Calculated properties

r2SCAN gives an O atom (bonded to 2 In and 1 Ga; 2.83 Å from the defect) at an O vacancy (charge 0; the missing O was bonded to 1 In and 2 Ga; nearest metals In at 1.5 Å, Ga at 1.7 Å, Ga at 2.8 Å, Zn at 3.2 Å and Zn at 3.3 Å) in amorphous In-Ga-Zn oxide (In:Ga:Zn = 2:1:1) (remark: not checked against measurements; a learned potential made the glass; with the core hole its sign may differ) an initial-state contribution to the O 1s binding energy shift from the average over O atoms in the defect-free film of -0.10 eV and a ΔEB(O 1s, initial state) with respect to the same site in the defect-free cell of 0.15 eV.